Computed values

PBEsol on HSE06 geometries run on amorphous HfO2 on amorphous SiO2, O vacancy (charge +2; 0.3 Å into the amorphous HfO2 from the interface; nearest its centre are O at 1.5 Å, Hf at 2.0 Å and Si at 2.1 Å) in a stack (remark: atoms' shifts narrowly missed their lab check; one small model of the interface; includes a wider rearrangement of the stack; atoms move off their sites) finished: defect-induced initial-state O 1s CLS of a single atom at 2.9 Å from the centre of the defect = 0.57 eV, defect-induced initial-state O 1s CLS of a single atom at 3.0 Å from the centre of the defect = 0.37 eV, defect-induced O 1s core-level binding energy shift (initial-state approximation, single atom at 3.2 Å from the defect centre, lower-valued of 2 groups there) = 0.37 eV, initial-state O 1s BE shift due to the defect for the atom with the higher of 2 distinct values 3.2 Å from its center = 0.47 eV, defect-induced initial-state Si 2p CLS of a single atom at 3.2 Å from the centre of the defect = 1.89 eV, defect-induced initial-state Hf 4f CLS of a single atom at 3.4 Å from the centre of the defect = 0.29 eV
PBEsol on HSE06 geometries run on amorphous InGaZnO₄ with an amorphous SiO₂ overlayer, O vacancy (charge +2; 1.3 Å into the amorphous InGaZnO4 from the interface; nearest its centre are In at 2.1 Å, O at 2.6 Å and O at 2.8 Å) in a stack (remark: atoms' shifts narrowly missed their lab check; one small model of the interface; includes a wider rearrangement of the stack; atoms move off their sites) finished: initial-state O 1s binding-energy shift caused by the defect (mean over 2 atoms 3.0 Å from the defect's centre, the highest in value of 3 sorts there) = 0.50 eV, defect-induced initial-state Ga 2p CLS of a single atom at 3.2 Å from the centre of the defect = 0.58 eV, defect-induced initial-state Zn 2p CLS of a single atom at 3.2 Å from the centre of the defect = 0.28 eV, mean initial-state O 1s core-electron binding energy shift (ΔCEBE) induced by the defect on 2 atoms lying 3.4 Å from its centre, the lower in value of 2 classes at that radius = 0.45 eV, initial-state O 1s BE shift due to the defect for the atom with the higher of 2 distinct values 3.4 Å from its center = 0.52 eV, defect-induced Si 2p core-level binding energy shift (initial-state approximation, single atom at 3.4 Å from the defect centre, lower-valued of 2 groups there) = 0.40 eV